Calculated properties

ZnO (zinc monoxide), Vac_{O}-Cu_{Zn}, most stable configuration of each charge state
functional: DD-r2SCAN
remark: not checked against measurements
relaxation volume (charge +1, Fermi level at the valence band top): 10.4 Å³
relaxation volume (charge +1, Fermi level at the conduction band bottom): 12.9 Å³
slope of the formation energy with tensile biaxial strain in the (001) plane (charge +1, Fermi level at the valence band top): -141 meV/%
slope of the formation energy with tensile strain under uniaxial stress along [100] (charge +1, Fermi level at the valence band top, minimum over orientations): -51 meV/%
slope of the formation energy with tensile strain under uniaxial stress along [100] (charge +1, Fermi level at the valence band top, maximum over orientations): -32 meV/%

GaN (gallium mononitride), Vac_{Ga}-In_{Ga}, in the lowest-energy configuration along its migration path
functional: r2SCAN
remark: a rival form or path lies close; not checked against measurements
relaxation volume (charge -3, Fermi level at the valence band top): 11.4 Å³
relaxation volume (charge -3, Fermi level at the conduction band bottom): -5.7 Å³

W (wolfram), S_{W}
functional: PBEsol
remark: this method missed its lab check
relaxation volume: -1.8 Å³
slope of the formation energy with tensile biaxial strain in the (110) plane (minimum over orientations): 40 meV/%
slope of the formation energy with tensile biaxial strain in the (110) plane (maximum over orientations): 46 meV/%
slope of the formation energy with tensile strain under uniaxial stress along [100] (minimum over orientations): 13 meV/%
slope of the formation energy with tensile strain under uniaxial stress along [100] (maximum over orientations): 21 meV/%

β-gallium sesquioxide, N_{O}-Cl_{O}, most stable configuration of each charge state
functional: HSE06
remark: not checked against measurements
relaxation volume (charge +1, Fermi level at the valence band top): 12.0 Å³
relaxation volume (charge +1, Fermi level at the conduction band bottom): 19.4 Å³